{"formula": "CaZnGe", "sg": "P63/mmc", "case": "r2SCAN structure", "xc": "PBEsol", "ρ₀λ product along a (constant mean free path approximation) [×10⁻¹⁶ Ω m²]": 74.2, "ρλ along the c axis at constant λ [×10⁻¹⁶ Ω m²]": 74.0, "resistivity times electron mean free path (same λ for all states, from the directional mean of the conductivity) [×10⁻¹⁶ Ω m²]": 74.1}
{"formula": "Zr2NiAs2", "sg": "P63/mmc", "case": "r2SCAN structure", "xc": "PBEsol", "ρ₀λ product along a (constant mean free path approximation) [×10⁻¹⁶ Ω m²]": 47.1, "ρλ along the c axis at constant λ [×10⁻¹⁶ Ω m²]": 42.8, "resistivity times electron mean free path (same λ for all states, from the directional mean of the conductivity) [×10⁻¹⁶ Ω m²]": 45.6}
{"formula": "InNi2La2", "sg": "No. 55", "case": "after r2SCAN structural relaxation, unit cell with c < a < b", "xc": "LAK", "ρ₀λ product along a (constant mean free path approximation) [×10⁻¹⁶ Ω m²]": 33.1, "resistivity–mean free path product for transport along b, constant-λ approximation [×10⁻¹⁶ Ω m²]": 25.2, "ρλ along the c axis at constant λ [×10⁻¹⁶ Ω m²]": 14.9, "resistivity times electron mean free path (same λ for all states, from the directional mean of the conductivity) [×10⁻¹⁶ Ω m²]": 21.9}
{"formula": "Sr7Au3", "sg": "P63mc", "case": "r2SCAN structure", "xc": "LAK", "ρ₀λ product along a (constant mean free path approximation) [×10⁻¹⁶ Ω m²]": 41.3, "ρλ along the c axis at constant λ [×10⁻¹⁶ Ω m²]": 37.3, "resistivity times electron mean free path (same λ for all states, from the directional mean of the conductivity) [×10⁻¹⁶ Ω m²]": 39.9}
{"formula": "MoSi2-type CuHf2", "case": "r2SCAN-relaxed structure", "xc": "r2SCAN", "ρ₀λ product along a (constant mean free path approximation) [×10⁻¹⁶ Ω m²]": 15.9, "ρλ along the c axis at constant λ [×10⁻¹⁶ Ω m²]": 26.2, "resistivity times electron mean free path (same λ for all states, from the directional mean of the conductivity) [×10⁻¹⁶ Ω m²]": 18.3}
{"formula": "Ni3Mg2P", "sg": "No. 166", "xc": "LAK", "remark": "not checked against measurements", "ρ₀λ product along a (constant mean free path approximation) [×10⁻¹⁶ Ω m²]": 17.8, "ρλ along the c axis at constant λ [×10⁻¹⁶ Ω m²]": 6.00, "direction-averaged ρ₀λ product (constant mean free path approximation) [×10⁻¹⁶ Ω m²]": 10.7}
{"formula": "Pb3Ca", "sg": "No. 221", "case": "r2SCAN-relaxed structure", "xc": "PBEsol", "remark": "the lattice has imaginary phonons at 295 K in one or more functionals", "product of bulk resistivity and electron mean free path, ρ₀λ, for constant mean free path [×10⁻¹⁶ Ω m²]": 21.8}
{"formula": "Rh3Pb2S2", "sg": "R-3m", "case": "r2SCAN structure", "xc": "r2SCAN + SOC", "ρ₀λ product along a (constant mean free path approximation) [×10⁻¹⁶ Ω m²]": 21.3, "ρλ along the c axis at constant λ [×10⁻¹⁶ Ω m²]": 25.4, "resistivity times electron mean free path (same λ for all states, from the directional mean of the conductivity) [×10⁻¹⁶ Ω m²]": 22.5}
{"formula": "BaNi2P2", "sg": "I4/mmm", "case": "r2SCAN structure", "xc": "PBEsol", "ρ₀λ product along a (constant mean free path approximation) [×10⁻¹⁶ Ω m²]": 8.08, "ρλ along the c axis at constant λ [×10⁻¹⁶ Ω m²]": 21.5, "resistivity times electron mean free path (same λ for all states, from the directional mean of the conductivity) [×10⁻¹⁶ Ω m²]": 10.2}
{"formula": "L12 ZrPt3", "sg": "Pm-3m", "case": "r2SCAN structure", "xc": "PBEsol", "product of bulk resistivity and electron mean free path, ρ₀λ, for constant mean free path [×10⁻¹⁶ Ω m²]": 61.1}
{"formula": "IrTa", "sg": "No. 51", "case": "crystal structure from r²SCAN, cell edges b, c, a in order of increasing length", "xc": "r2SCAN", "ρ₀λ product along a (constant mean free path approximation) [×10⁻¹⁶ Ω m²]": 11.7, "resistivity–mean free path product for transport along b, constant-λ approximation [×10⁻¹⁶ Ω m²]": 6.58, "ρλ along the c axis at constant λ [×10⁻¹⁶ Ω m²]": 10.1, "resistivity times electron mean free path (same λ for all states, from the directional mean of the conductivity) [×10⁻¹⁶ Ω m²]": 8.91}
{"formula": "Ti2Rh", "sg": "I4/mmm", "case": "r2SCAN structure", "xc": "LAK", "ρ₀λ product along a (constant mean free path approximation) [×10⁻¹⁶ Ω m²]": 13.1, "ρλ along the c axis at constant λ [×10⁻¹⁶ Ω m²]": 23.1, "resistivity times electron mean free path (same λ for all states, from the directional mean of the conductivity) [×10⁻¹⁶ Ω m²]": 15.3}
{"formula": "Sn2Ga3Ni5", "sg": "No. 63", "case": "relaxed using the r2SCAN functional, a the shortest axis and b the longest", "xc": "HSE06", "ρ₀λ product along a (constant mean free path approximation) [×10⁻¹⁶ Ω m²]": 8.89, "resistivity–mean free path product for transport along b, constant-λ approximation [×10⁻¹⁶ Ω m²]": 14.5, "ρλ along the c axis at constant λ [×10⁻¹⁶ Ω m²]": 17.3, "resistivity times electron mean free path (same λ for all states, from the directional mean of the conductivity) [×10⁻¹⁶ Ω m²]": 12.5}
{"formula": "ZrPdSb", "sg": "Pnma", "case": "r2SCAN structure, axes b < a < c", "xc": "r2SCAN + SOC", "ρ₀λ product along a (constant mean free path approximation) [×10⁻¹⁶ Ω m²]": 21.5, "resistivity–mean free path product for transport along b, constant-λ approximation [×10⁻¹⁶ Ω m²]": 39.0, "ρλ along the c axis at constant λ [×10⁻¹⁶ Ω m²]": 29.1, "resistivity times electron mean free path (same λ for all states, from the directional mean of the conductivity) [×10⁻¹⁶ Ω m²]": 28.1}
{"formula": "SnSr", "sg": "No. 63", "case": "after r2SCAN structural relaxation, unit cell with c < a < b", "xc": "LAK", "ρ₀λ product along a (constant mean free path approximation) [×10⁻¹⁶ Ω m²]": 44.8, "resistivity–mean free path product for transport along b, constant-λ approximation [×10⁻¹⁶ Ω m²]": 84.5, "ρλ along the c axis at constant λ [×10⁻¹⁶ Ω m²]": 30.1, "resistivity times electron mean free path (same λ for all states, from the directional mean of the conductivity) [×10⁻¹⁶ Ω m²]": 44.5}
{"formula": "AuCd-type PtMo", "xc": "RPBE", "remark": "not checked against measurements", "ρ₀λ product along a (constant mean free path approximation) [×10⁻¹⁶ Ω m²]": 8.22, "resistivity–mean free path product for transport along b, constant-λ approximation [×10⁻¹⁶ Ω m²]": 7.47, "ρλ along the c axis at constant λ [×10⁻¹⁶ Ω m²]": 16.8, "direction-averaged ρ₀λ product (constant mean free path approximation) [×10⁻¹⁶ Ω m²]": 9.52}
{"formula": "Zr3O", "sg": "R32", "case": "r2SCAN structure", "xc": "r2SCAN + SOC", "ρ₀λ product along a (constant mean free path approximation) [×10⁻¹⁶ Ω m²]": 59.0, "ρλ along the c axis at constant λ [×10⁻¹⁶ Ω m²]": 27.0, "resistivity times electron mean free path (same λ for all states, from the directional mean of the conductivity) [×10⁻¹⁶ Ω m²]": 42.3}
{"formula": "LaI2", "sg": "No. 139", "case": "r2SCAN-relaxed structure", "xc": "r2SCAN + SOC", "remark": "without dispersion, so weakly bound layers or chains may lie too far apart", "ρ₀λ product along a (constant mean free path approximation) [×10⁻¹⁶ Ω m²]": 28.1, "ρλ along the c axis at constant λ [×10⁻¹⁶ Ω m²]": 987, "resistivity times electron mean free path (same λ for all states, from the directional mean of the conductivity) [×10⁻¹⁶ Ω m²]": 41.6}
{"formula": "L10 CdPt", "case": "r2SCAN-relaxed structure", "xc": "LAK", "ρ₀λ product along a (constant mean free path approximation) [×10⁻¹⁶ Ω m²]": 12.4, "ρλ along the c axis at constant λ [×10⁻¹⁶ Ω m²]": 9.49, "resistivity times electron mean free path (same λ for all states, from the directional mean of the conductivity) [×10⁻¹⁶ Ω m²]": 11.3}
{"formula": "SrPt3Al2", "sg": "P6/mmm", "xc": "HSE06", "remark": "not checked against measurements; the lattice has imaginary phonons at 295 K in one or more functionals", "ρ₀λ product along a (constant mean free path approximation) [×10⁻¹⁶ Ω m²]": 38.1, "ρλ along the c axis at constant λ [×10⁻¹⁶ Ω m²]": 7.46, "direction-averaged ρ₀λ product (constant mean free path approximation) [×10⁻¹⁶ Ω m²]": 16.1}
{"formula": "TlTe", "sg": "No. 140", "case": "r2SCAN-relaxed structure", "xc": "PBEsol", "remark": "without dispersion, so weakly bound layers or chains may lie too far apart", "ρ₀λ product along a (constant mean free path approximation) [×10⁻¹⁶ Ω m²]": 107, "ρλ along the c axis at constant λ [×10⁻¹⁶ Ω m²]": 26.2, "resistivity times electron mean free path (same λ for all states, from the directional mean of the conductivity) [×10⁻¹⁶ Ω m²]": 52.6}
{"formula": "Al5Ni2Zr", "sg": "No. 139", "case": "r2SCAN-relaxed structure", "xc": "LAK", "ρ₀λ product along a (constant mean free path approximation) [×10⁻¹⁶ Ω m²]": 13.4, "ρλ along the c axis at constant λ [×10⁻¹⁶ Ω m²]": 35.7, "resistivity times electron mean free path (same λ for all states, from the directional mean of the conductivity) [×10⁻¹⁶ Ω m²]": 16.9}
{"formula": "YCoAl2", "sg": "Cmcm", "case": "r2SCAN structure, axes a < c < b", "xc": "PBEsol", "ρ₀λ product along a (constant mean free path approximation) [×10⁻¹⁶ Ω m²]": 10.8, "resistivity–mean free path product for transport along b, constant-λ approximation [×10⁻¹⁶ Ω m²]": 17.8, "ρλ along the c axis at constant λ [×10⁻¹⁶ Ω m²]": 12.3, "resistivity times electron mean free path (same λ for all states, from the directional mean of the conductivity) [×10⁻¹⁶ Ω m²]": 13.1}
{"formula": "B2 MgY", "sg": "No. 221", "case": "r2SCAN-relaxed structure", "xc": "HSE06", "product of bulk resistivity and electron mean free path, ρ₀λ, for constant mean free path [×10⁻¹⁶ Ω m²]": 12.2}